Calculated properties

We ran PBE on lead zirconate (PbZrO$_{3}$) in Amm2, no. 38 and found that its structural energy difference relative to the Pm$\bar{3}$m form is -42.38 meV atom⁻¹.
We ran LDA on CsPbBr3 in I4/mcm (remark: doubtful: it includes the strain energy of another functional's geometry) and found that its structural energy difference relative to the Pm$\bar{3}$m form is -30.07 meV atom⁻¹.
We ran PBEsol on strontium zirconate (SrZrO$_{3}$) in Amm2, no. 38 (remark: doubtful: it includes the strain energy of another functional's geometry) and found that its structural energy difference relative to the Pm$\bar{3}$m form is -4.48 meV atom⁻¹.
When lead titanate (PbTiO$_{3}$) in P4/mbm, no. 127 is calculated with MACE-MPA-0 (machine-learned potential), the structural energy difference relative to the Pm$\bar{3}$m form is 0.00 meV atom⁻¹.
When NbO$_{3}$Sr in Imma, no. 74 is calculated with AM05 (remark: doubtful: it includes the strain energy of another functional's geometry), the structural energy difference relative to the Pm$\bar{3}$m form is -5.56 meV atom⁻¹.
When lead hafnate (PbHfO$_{3}$) in P4mm, no. 99 is calculated with PBE0 (remark: doubtful: it includes the strain energy of another functional's geometry), the structural energy difference relative to the Pm$\bar{3}$m form is -36.71 meV atom⁻¹.
When SrTiO3 in R3m is calculated with RPBE (remark: doubtful: it includes the strain energy of another functional's geometry), the structural energy difference relative to the Pm$\bar{3}$m form is -3.91 meV atom⁻¹.
When strontium stannate (SrSnO$_{3}$) in P4/mbm, no. 127 is calculated with rigid-ion Morse (force field), the structural energy difference relative to the Pm$\bar{3}$m form is -3.36 meV atom⁻¹.
We ran vdW-DF-cx on CsPbF3 in Amm2 and found that its structural energy difference relative to the Pm$\bar{3}$m form is -8.76 meV atom⁻¹.
We ran r2SCAN on bcc silicon (remark: doubtful: it includes the strain energy of another functional's geometry) and found that its structural energy difference relative to the Pm$\bar{3}$m form is 255.8 meV atom⁻¹.
When calcium stannate (CaSnO$_{3}$) in P4mm, no. 99 is calculated with PBE+D3(BJ) (remark: doubtful: it includes the strain energy of another functional's geometry), the structural energy difference relative to the Pm$\bar{3}$m form is -17.26 meV atom⁻¹.
When antimony (Sb) in P4/mmm, no. 123 is calculated with LDA (remark: doubtful: it includes the strain energy of another functional's geometry), the structural energy difference relative to the Pm$\bar{3}$m form is -5.25 meV atom⁻¹.
When Sn in Pm-3m (started as R-3m) is calculated with PET-OMat-S (machine-learned potential), the structural energy difference relative to the Pm$\bar{3}$m form is -0.39 meV atom⁻¹.
When INa$_{3}$S in Pm$\bar{3}$m, no. 221 (started as R32) is calculated with PET-OMat-S (machine-learned potential), the structural energy difference relative to the Pm$\bar{3}$m form is 0.00 meV atom⁻¹.
We ran PBE+D3(BJ) on arsenic (As) in C2/m, no. 12 (remark: doubtful) and found that its structural energy difference relative to the Pm$\bar{3}$m form is 2.97 meV atom⁻¹.
We ran PBE on yttrium orthoaluminate (YAlO$_{3}$) in Pnma, no. 62 (remark: doubtful) and found that its structural energy difference relative to the Pm$\bar{3}$m form is -133.5 meV atom⁻¹.
We ran PBE on α-aluminum fluoride and found that its structural energy difference relative to the Pm$\bar{3}$m form is -0.79 meV atom⁻¹.
When rhombohedral barium titanate is calculated with rSCAN (remark: doubtful: it includes the strain energy of another functional's geometry), the structural energy difference relative to the Pm$\bar{3}$m form is -2.28 meV atom⁻¹.
When indium (In) in R$\bar{3}$m, no. 166 is calculated with LDA (VWN) (remark: doubtful: it includes the strain energy of another functional's geometry), the structural energy difference relative to the Pm$\bar{3}$m form is -66.62 meV atom⁻¹.
We ran PBE on cubic BaSnO3 in Pm-3m (started as Amm2) (remark: doubtful: it includes the strain energy of another functional's geometry) and found that its structural energy difference relative to the Pm$\bar{3}$m form is -0.02 meV atom⁻¹.
We ran WC on BiAlO3 in P4mm and found that its structural energy difference relative to the Pm$\bar{3}$m form is -38.42 meV atom⁻¹.
We ran PBEsol on yttrium fluoride (YF$_{3}$) in R$\bar{3}$c, no. 167 and found that its structural energy difference relative to the Pm$\bar{3}$m form is 0.15 meV atom⁻¹.
When silver niobate (AgNbO$_{3}$) in R$\bar{3}$, no. 148 is calculated with MACE-MPA-0 (machine-learned potential), the structural energy difference relative to the Pm$\bar{3}$m form is -42.45 meV atom⁻¹.